DFT results

Calculations on Ga4ScLuS8 (C2/m) with PET-MAD-S 1.6 (machine-learned potential) (remark: without LO-TO splitting) yield a highest phonon wavenumber at q = 0 (without LO–TO splitting) of 335 cm^-1.
Calculations on Sc2Te3 (C2/c) (pressure: 4 GPa) with r²SCAN (remark: without LO-TO splitting) yield a highest phonon wavenumber at q = 0 (without LO–TO splitting) of 273 cm^-1.